DFT results

DFT (r2SCAN) gives Be<sub>2</sub>TeSe (space group I-42d) (elements: Be and Se) (remark: another defect is cheaper) a lowest E<sub>f</sub>(Be_Se + Se_Be) of 10.01 eV.